First-principles data

When tetragonal MgSn5O6 [P4mm] (+0.75% biaxial strain in the (001) plane) is calculated with PBE+D3(BJ), the electron effective mass is 0.34 m_0.
We ran vdW-DF on orthorhombic YPb2NbO6 [Amm2] and found that its electron effective mass is 0.46 m_0.
We ran LDA on ScYAl2O6 [P-3m1] (-3% biaxial strain in the (0001) plane) and found that its electron effective mass is 1.10 m_0.
We ran PBEsol on cubic CdZnGa4O8 [F-43m] (-1.2% biaxial strain in the (110) plane) and found that its electron effective mass is 0.22 m_0.
We ran PBE on 14H-SiC [P3m1] (-1.2% biaxial strain in the (0001) plane) and found that its electron effective mass is 0.48 m_0. In experiments on unstrained SiC (α, wurtzite, P63mc), the electron mass is 0.6 m_e.
When ZnHf2O5 [Cmcm] is calculated with LAK, the electron effective mass is 0.47 m_0.
We ran LDA on h-BN [P63/mmc] (-2% biaxial strain in the (0001) plane) and found that its electron effective mass is 0.50 m_0.
We ran LDA on tetragonal PbZnO2 [P4mm] (+2.4% uniaxial strain along [110], other dimensions held) (remark: doubtful) and found that its electron effective mass is 0.75 m_0.
When a freestanding sheet of WMoS4 (-2% uniaxial strain in its plane, at right angles to a shortest lattice vector) is calculated with PBE, the electron effective mass is 0.42 m_0.
We ran rev-vdW-DF2 on Ta3NbN4 [C2] (+2.25% shear strain between [010] and [100]) (remark: doubtful) and found that its electron effective mass is 0.57 m_0.
We ran PBE on cubic RbSrLaTeO6 [F-43m] (at 4.5 GPa) and found that its electron effective mass is 0.54 m_0.
When rhombohedral In3GaAl4O12 [R3] (at 10 GPa) is calculated with PBE, the electron effective mass is 0.32 m_0.
When tetragonal RbMnSb [P4/nmm] (+1.5% biaxial strain in the (001) plane) is calculated with PBEsol (remark: doubtful), the electron effective mass is 1.49 m_0.
When low quartz (SiO2) is calculated with PBEsol, the electron effective mass is 1.23 m_0. Experimentally, SiO2 (amorphous) has an electron mass of 0.5 m_e (film, tunnelling effective mass, thermally grown thin oxide, Fowler-Nordheim tunnelling).
When a freestanding sheet of SnSiS2Se2 (+6% biaxial strain in its plane) is calculated with PBEsol, the electron effective mass is 0.28 m_0.
We ran PBEsol on CdHg2Zn3Te6 [Cm] (remark: doubtful: the gap is so narrow that the bands may be inverted) and found that its electron effective mass is 0.03 m_0.
When HfO2 [Pca21] (-1.6% uniaxial strain along [010]) is calculated with PBEsol (remark: doubtful), the electron effective mass is 1.58 m_0.
When monoclinic Zn2SO4 [P2/c] is calculated with PBE+D3(BJ), the electron effective mass is 0.39 m_0.
When hexagonal SnGe3Cl8 [P-6m2] is calculated with rev-vdW-DF2, the electron effective mass is 1.42 m_0.
When monoclinic SnSi11 [Cm] is calculated with r2SCAN (remark: doubtful: the gap is so narrow that the bands may be inverted), the electron effective mass is 0.28 m_0.
When cubic GeSiO4 [F-43m] (at 5 GPa) is calculated with PBE, the electron effective mass is 0.51 m_0.
We ran r2SCAN on rhombohedral RbSn2Sb3O12 [R-3] and found that its electron effective mass is 0.39 m_0.
We ran SCAN on monoclinic Sc3In2Al3N8 [Cm] (remark: doubtful) and found that its electron effective mass is 1.33 m_0.
When trigonal HfZrSnSe6 [P3m1] is calculated with PBE+D3(BJ) (remark: doubtful: the gap is so narrow that the bands may be inverted), the electron effective mass is 0.40 m_0.